Simulation summary

the reaction Sc(CH3)Cl2* + H* → ScCl2* + CH4* on Al/Sc-terminated Al3Sc(111)
functional: harmonic transition-state theory on rev-vdW-DF2
remark: this method missed its lab check on barriers; the saddle is only one stage's, and another may be higher; DFT didn't follow the whole path
log10(kf/s⁻¹) at 200 °C, per site at unit coverages: 5.0
log10(kf/s⁻¹) at 300 °C, per site at unit coverages: 6.5
log10(kf/s⁻¹) at 400 °C, per site at unit coverages: 7.5
log10 of the reverse reaction rate per site in s⁻¹ at unit coverages and 300 °C: 6.0

the reaction CH3OH* → CH3O* + H* on Pt(111)
functional: harmonic transition-state theory on RPBE//rev-vdW-DF2
log10(k1/s⁻¹), forward step, T = 200 °C: 3.8
log10(k1/s⁻¹), forward step, T = 300 °C: 5.3
log10(k1/s⁻¹), forward step, T = 400 °C: 6.3
log10 of the reverse reaction rate per site in s⁻¹ at unit coverages and 300 °C: 12.3
log10 of the reactive sticking probability at 300 °C: -11.6